## methylated amorphous SiO2 (a model of SiOCH), with 2.8 Si-CH3 and 1.4 OH per nm², tricarbonyl(trimethylenemethane)ruthenium adsorbed on a full inhibitor layer of (tert-butyl)(dimethylamino)dimethylsilane (bound by SiMe2(tBu)(NMe2) + H* → SiC6H15* + C2H7N; 0.7 per nm²), 1.45 nm² cell
HSE06-D3(BJ)//r2SCAN+rVV10 results
remark: not checked against measurements; one patch of a glass that a learned potential made; the slab may have a lower form
energy change on adsorption of the intact molecule (negative if bound): -0.64 eV

## bare W(110), tetrakis(dimethylamido)hafnium adsorbed on a full inhibitor layer of butyltrihydroxysilane (bound by Si(nBu)(OH)3 → SiC4H11O3* + ½ H2; 5.4 per nm²), less one molecule per cell,, 1.48 nm² cell
r2SCAN+rVV10 results
remark: not checked against measurements; the reference layer relaxed to a lower form
energy change on adsorption of the intact molecule (negative if bound): -0.61 eV

## pristine amorphous HfO2, methoxo(methyl)bis(methylcyclopentadienyl)hafnium adsorbed, 1.19 nm² cell
HSE06-D3(BJ)//r2SCAN+rVV10 results
remark: not checked against measurements; crowded by its periodic images; one patch of a glass that a learned potential made; the adsorbed molecule has a nearly broken bond
energy change on adsorption of the intact molecule (negative if bound): -3.06 eV

## bare Ru(10-10) surface, bis(ethylcyclopentadienyl)ruthenium adsorbed, 0.92 nm² cell
RPBE//r2SCAN+rVV10 results
remark: not checked against measurements; crowded by its periodic images; its electronic state is in doubt; r2SCAN+rVV10's magnetism here may be an artefact; the adsorbed molecule has a nearly broken bond
energy change on adsorption of the intact molecule (negative if bound): -0.16 eV

## clean TiN(100), MoO2Cl2 adsorbed on a full inhibitor layer of iodoethane (bound by EtI → C2H5* + I*; 1.7 per nm²), less one molecule per cell,, 1.78 nm² cell
r2SCAN+rVV10 results
remark: not checked against measurements; its electronic state is in doubt; the inhibitors move aside, over an unknown barrier
energy change on adsorption of the intact molecule (negative if bound): -4.53 eV

## bare Cu(111) surface, (1-ethyl-1,4-cyclohexadiene)(ethylbenzene)ruthenium adsorbed on a full inhibitor layer of aniline (bound by aniline → C6H6N* + ½ H2; 5.4 per nm²), 1.48 nm² cell
rev-vdW-DF2//r2SCAN+rVV10 results
remark: not checked against measurements
energy change on adsorption of the intact molecule (negative if bound): -0.63 eV

## bare Pt(111) surface, MoCl5 adsorbed on a full inhibitor layer of pyridine (bound by pyridine → C5H4N* + ½ H2; 4.2 per nm²), less one molecule per cell,, 1.67 nm² cell
optB88-vdW//r2SCAN+rVV10 results
remark: not checked against measurements; the inhibitors move aside, over an unknown barrier
energy change on adsorption of the intact molecule (negative if bound): -1.76 eV

## amorphous Al2O3 with 7.2 OH per nm², H2 adsorbed on a full inhibitor layer of 1-octanethiol (bound by OctSH + OH* → C8H17S* + H2O; 4.5 per nm²), 1.11 nm² cell
ωB97M-V//r2SCAN+rVV10 results
remark: r2SCAN+rVV10 missed its lab check on layers' densities and losses; one patch of a glass that a learned potential made; the slab has a lower form
energy change on adsorption of the intact molecule (negative if bound): -0.10 eV